{"formula": "KZnInH6", "sg": "P-6m2, #187", "xc": "MACE-MPA-0 (machine-learned potential)", "volume per atom [Å³ per atom]": 15.9}